{"formula": "amorphous InGaZnO4", "case": "In atom (with a share of the trapped electrons; neighbours O at 2.16, 2.16, 2.21 and 2.28 Å; nearest metal In at 3.07 Å; 2.03 Å from the defect) at an O vacancy (charge 0; the missing O was bonded to 3 In and 1 Ga; nearest metals In at 1.8 Å, In at 2.0 Å, In at 2.2 Å, Ga at 2.4 Å and Ga at 3.3 Å)", "xc": "LAK ΔSCF on r2SCAN geometries", "remark": "not checked against measurements; a learned potential made the glass", "E_B(In 3d) − ⟨E_B(In 3d, defect-free film)⟩ [eV]": -0.34}